First-principles data

Al1 Mo6 Ti1 [C2/m, no. 12]
functional: LDA
density of states within about 0.4 eV of the Fermi level: 0.733 states/eV per atom

Ta2W3S10 [Cm]
functional: HSE06+D3(BJ)
remark: doubtful: it includes the strain energy of another functional's geometry
formation energy: -1.10 eV per atom

(110) laurionite-type SrHOI surface, 9.2 Å film
functional: HSE06
electron affinity: 2.02 eV

Al12 Mo1 [Im-3, no. 204], substitutional vanadium impurity at the Mo site, 1 in 4
functional: PBEsol
remark: doubtful
substitution energy: 0.53 eV